monoclinic AlHf2N (C2/m) by PET-OMat-S (machine-learned potential) → volume 15.9 Å³/atom
orthorhombic Ni2InCa2 (Immm) by DFT-r2SCAN → volume 20.8 Å³/atom